Computed values

1. Sc12AlSe16 (P2/m, monoclinic): r²SCAN {100} Wulff area fraction 0.0 %